DFT results

LiSbSn2O6 (R3), neutral tin vacancy (site 2 of 2), 30-atom cell, from the pure elements | DFT-LDA (remark: doubtful: it includes the strain energy of another functional's geometry) | formation energy: 3.55 eV
TaMoSe4 (Cm), neutral selenium vacancy (site 1 of 4), 36-atom cell, from the pure elements | DFT-LDA (remark: doubtful: it includes the strain energy of another functional's geometry) | formation energy: 3.07 eV
WMoSe2S2 (P-6m2), neutral tungsten-on-selenium antisite, 24-atom cell, from the pure elements | DFT (PBE) (remark: doubtful: it includes the strain energy of another functional's geometry) | formation energy: 5.57 eV
TaNbO5 (Pm), neutral Nb vacancy, 28-atom cell, from the pure elements | MACE-MPA-0 (machine-learned potential) (remark: doubtful) | formation energy: 14.51 eV
chalcopyrite MgSiAs2 (I-42d), neutral Si-on-Mg antisite, 32-atom cell, from the pure elements | LAK (remark: doubtful: it includes the strain energy of another functional's geometry) | formation energy: 3.33 eV
InGa4Sb5 (Cm), neutral gallium vacancy (site 3 of 4), 30-atom cell, from the pure elements | DFT (PBEsol) | formation energy: 1.91 eV
PdTeSe (P3m1), neutral palladium vacancy, 27-atom cell, from the pure elements | DFT (PBE) | formation energy: 1.34 eV
Sr2HfSnO6 (I4/m), neutral strontium vacancy, 30-atom cell, from the pure elements | DFT (PBEsol) | formation energy: 9.20 eV
La2Cl3I3 (Amm2), neutral oxygen at an interstitial site, 24-atom cell, from the pure elements | r2SCAN+D3(BJ)-ATM (remark: doubtful: it includes the strain energy of another functional's geometry) | formation energy: -0.13 eV
MnSe (C2/m), neutral N interstitial, under +2% of biaxial strain in the (11-20) plane, 36-atom cell, Se-rich | PET-OMat-S (machine-learned potential) | formation energy: 1.35 eV
nitratine (NaNO3) (R-3c), neutral Na vacancy, 40-atom cell, from the pure elements | DFT-LDA (remark: doubtful: it includes the strain energy of another functional's geometry) | formation energy: 5.27 eV
orthorhombic RuB2, neutral oxygen at an interstitial site, 24-atom cell, B-rich | DFT (PBEsol) | formation energy: 1.16 eV
SnGe3 (P3m1), neutral tin vacancy (site 2 of 2), 32-atom cell, Ge-rich | DFT (PBE) (remark: doubtful: it includes the strain energy of another functional's geometry) | formation energy: -0.01 eV
hcp Y, neutral carbon at an interstitial site, 36-atom cell, from the pure elements | DFT-LDA (remark: doubtful: it includes the strain energy of another functional's geometry) | formation energy: -0.46 eV
NiAs-type PtSn (P63/mmc), neutral tin vacancy, 32-atom cell, Sn-rich | DFT (PBEsol) | formation energy: 2.73 eV
HfMoCN (P3m1), neutral N-on-C antisite, 36-atom cell, from the pure elements | DFT (PBEsol) | formation energy: -1.73 eV